DFT results

- MgZnSe₂ (No. 115), point defect Taᵢ, ordered alloy: r2SCAN+rVV10 Bader charge of the Ta atom (defect charge +4) 1.53 e, Bader charge of the Ta atom (defect charge +3) 1.43 e, Bader charge of the Ta atom (defect charge +2) 1.13 e, Bader charge of the Ta atom (defect charge +1) 1.10 e, Bader charge of the Ta atom (defect charge 0) 1.18 e